* La8Cu2Ag [C2/m, no. 12]: PBEsol average DOS within approximately ±0.4 eV of the Fermi level 1.102 states/eV per atom
* RbKCuAs [P2_1/m, no. 11]: PET-OMat-S (machine-learned potential) G_H 10.30 GPa, VRH-averaged elastic modulus E 26.18 GPa, Poisson's ratio (Hill) 0.272, aggregate compressional wave velocity V_P 3.018 km/s, shear sound speed (polycrystalline) 1.690 km/s, Debye characteristic temperature from elastic data 179.7 K